Simulation summary

## P occupying Ti sites at the (131) twin plane in C54 TiSi2, 1.37 solute atoms per nm², with a the shortest axis and c the longest
DFT-r2SCAN results
remark: not checked against measurements
segregation energy from the same sort of site in bulk TiSi2 (negative if bound) (most stable site): -1.15 eV